Computed values

At the LAK ΔSCF on r²SCAN geometries level, a random atom in a-InGaZnO (In:Ga:Zn = 3:1:1) (no defects introduced) (remark: not checked against measurements; a learned potential made the glass) shows an In 3d BE shift vs. the defect-free film's In mean (average of 8 sites) of 0.00 eV, an In 3d core-level binding energy shift relative to the In average in the defect-free film (minimum over 8 sites) of -0.38 eV, a ΔBE(In 3d) relative to the In mean in the defect-free film (max of 8 sites) of 0.45 eV, an In 3d binding energy shift scatter (1σ, 8 sites) of 0.29 eV, an average In 3d binding energy shift of the 4 In atoms coordinated by 5 O, with respect to the In average in the defect-free film of 0.15 eV and an average In 3d binding energy shift of the 4 In atoms coordinated by 6 O, with respect to the In average in the defect-free film of -0.14 eV.
According to r²SCAN ΔSCF on HSE06 geometries, an In atom (bonded to 5 O at 2.06 to 2.25 Å; 2.7 Å from the defect's centre; 0.3 Å into the amorphous InGaZnO4 from the interface) at an O vacancy with added H (charge +3; 0.4 Å into the amorphous InGaZnO4 from the interface) in a stack of bilayer model 2 of a-SiO2 on top of a-InGaZnO4 (remark: atoms' shifts narrowly missed their lab check; one small model of the interface; includes a wider rearrangement of the stack; atoms move off their sites; the passivant doesn't stay bonded at the defect; a final state kept from drawing electrons into an empty level) has a core-level shift (CLS) of In 3d from its mean binding energy inside the pristine (defect-free) amorphous InGaZnO4 of 1.55 eV.
According to HSE06 ΔSCF on r²SCAN geometries, an In atom (with a share of the trapped electrons; neighbours O at 2.14 and 2.33 Å; nearest metal Zn at 3.24 Å; 2.86 Å from the defect) at interstitial H (charge -1; as a hydroxyl; nearest metals Ga at 2.3 Å, In at 2.8 Å, In at 2.9 Å, In at 3.2 Å and In at 3.3 Å) in amorphous InGaZnO4 (a-InGaZnO4) (remark: not checked against measurements; a learned potential made the glass; it may ionize in a larger cell; metals trap two of the electrons, and in HSE06 such forms are almost never as stable as charge +1; without the cell's charged background, about 0.2 eV higher per unit of positive charge) has an In 3d binding energy relative to the average for indium in the defect-free film of -0.83 eV.
At the LAK ΔSCF on r²SCAN geometries level, an In atom (with a share of the trapped electrons; neighbours O at 2.14, 2.15 and 2.17 Å; nearest metal Zn at 2.63 Å; 1.3 Å from the defect) at an O vacancy (charge 0; the missing O was bonded to 1 In and 3 Zn; nearest metals In at 1.3 Å, Zn at 1.7 Å, Zn at 2.4 Å, Zn at 2.6 Å and Zn at 3.5 Å) in amorphous In-Zn oxide (In:Zn = 1:2) (remark: not checked against measurements; a learned potential made the glass) shows an In 3d binding energy relative to the average for indium in the defect-free film of 0.25 eV.
According to LAK ΔSCF on r²SCAN geometries, an In atom (with a share of the trapped electrons; neighbours O at 2.14, 2.18 and 2.28 Å; nearest metal Zn at 2.88 Å; 1.65 Å from the defect) at an O vacancy (charge 0; the missing O was bonded to 1 In and 3 Zn; nearest metals In at 1.7 Å, Zn at 2.0 Å, Zn at 2.3 Å, Zn at 2.5 Å and Zn at 3.4 Å) in a-InGaZnO (In:Ga:Zn = 3:1:2) (remark: not checked against measurements; a learned potential made the glass; it may ionize in a larger cell) has an In 3d binding energy relative to the average for indium in the defect-free film of -0.55 eV.
According to r²SCAN ΔSCF, an In atom (with a share of the trapped electrons; neighbours O at 2.13, 2.24, 2.27 and 2.35 Å; nearest metal Zn at 2.73 Å; 3.96 Å from the defect) at interstitial H (charge -1; as a hydroxyl; nearest metals Ga at 2.4 Å, In at 2.7 Å, In at 2.9 Å, Zn at 2.9 Å and In at 3.1 Å) in a-InGaZnO (In:Ga:Zn = 2:1:1) (remark: not checked against measurements; a learned potential made the glass; the structure isn't a minimum in HSE06; it may ionize in a larger cell; metals trap two of the electrons, and in HSE06 such forms are almost never as stable as charge +1; includes a lasting rearrangement of the glass; without the cell's charged background, about 0.2 eV higher per unit of positive charge) has an In 3d binding energy relative to the average for indium in the defect-free film of -0.53 eV.
At the r²SCAN ΔSCF level, an In atom (neighbours O at 2.10, 2.11, 2.16, 2.19 and 2.20 Å; nearest metal Zn at 2.95 Å) in In-Zn-O in the amorphous phase (In:Zn at. ratio 1:3) (defect-free quenched configuration #1) (remark: not checked against measurements; a learned potential made the glass) shows an In 3d binding energy relative to the average for indium in the defect-free film of 0.13 eV.
According to r²SCAN ΔSCF on HSE06 geometries, an In atom (bonded to 5 O at 2.06 to 2.33 Å; 2.2 Å from the defect's centre; 1.1 Å into the amorphous In3GaZn2O8 from the interface) at an O vacancy with added 2 H (charge +4; 0.3 Å into the amorphous In3GaZn2O8 from the interface) in a stack of non-crystalline Al2O3 layer over a non-crystalline In3GaZn2O8 underlayer (remark: atoms' shifts narrowly missed their lab check; one small model of the interface; includes a wider rearrangement of the stack; the passivant doesn't stay bonded at the defect; a lower structure may be missing) has a core-level shift (CLS) of In 3d from its mean binding energy inside the pristine (defect-free) amorphous In3GaZn2O8 of 0.71 eV.
According to r²SCAN ΔSCF on HSE06 geometries, an In atom (bonded to 5 O at 2.03 to 2.31 Å; 3.1 Å from the defect's centre; 2.4 Å into the amorphous InGa3Zn2O8 from the interface) at an O vacancy with added 2 H (charge +4; 0.7 Å into the amorphous InGa3Zn2O8 from the interface) in a stack of amorphous Al2O3 on amorphous InGa3Zn2O8 (remark: atoms' shifts narrowly missed their lab check; one small model of the interface; includes a wider rearrangement of the stack; the passivant doesn't stay bonded at the defect) has a defect-induced shift in the In 3d binding energy of the same atom of 0.91 eV.
According to r²SCAN ΔSCF, an In atom (with a share of the trapped electrons; neighbours O at 2.07, 2.09 and 2.20 Å; nearest metal In at 2.71 Å; 3.1 Å from the defect) at an O vacancy holding one H (charge -1; as H on metal; the missing O was bonded to 3 In and 1 Ga; nearest metals In at 2.0 Å, Ga at 2.1 Å, In at 2.5 Å, In at 3.3 Å and In at 3.6 Å) in amorphous In-Ga oxide (In:Ga = 3:1) (remark: not checked against measurements; a learned potential made the glass; it may ionize in a larger cell; metals trap two of the electrons, and in HSE06 such forms are almost never as stable as charge +1; includes a lasting rearrangement of the glass; without the cell's charged background, about 0.2 eV higher per unit of positive charge) has an In 3d binding energy relative to the average for indium in the defect-free film of -0.71 eV.
At the HSE06 ΔSCF on r²SCAN geometries level, an In atom (neighbours O at 2.01, 2.08, 2.27 and 2.28 Å; H at 1.87 Å; nearest metal Zn at 2.99 Å; 1.87 Å from the defect) at an O vacancy holding one H (charge +1; as H on metal; the missing O was bonded to 4 In; nearest metals In at 2.1 Å, In at 2.2 Å, In at 2.2 Å, In at 2.4 Å and Zn at 3.5 Å) in In-Zn-O in the amorphous phase (In:Zn at. ratio 1:1) (remark: not checked against measurements; a learned potential made the glass; without the cell's charged background, about 0.2 eV higher per unit of positive charge) shows an In 3d binding energy relative to the average for indium in the defect-free film of 0.19 eV.
At the LAK ΔSCF on r²SCAN geometries level, an In atom (with a share of the trapped electrons; neighbours O at 2.16, 2.17, 2.21 and 2.25 Å; nearest metal Zn at 2.62 Å; 2.85 Å from the defect) at interstitial H (charge -1; as a hydroxyl; nearest metals Zn at 2.4 Å, Zn at 2.4 Å, Zn at 2.6 Å, In at 2.9 Å and In at 3.0 Å) in amorphous In-Ga-Zn oxide (In:Ga:Zn = 2:1:2) (remark: not checked against measurements; a learned potential made the glass; it may ionize in a larger cell; metals trap two of the electrons, and in HSE06 such forms are almost never as stable as charge +1; includes a lasting rearrangement of the glass; without the cell's charged background, about 0.2 eV higher per unit of positive charge) shows an In 3d binding energy relative to the average for indium in the defect-free film of -0.78 eV.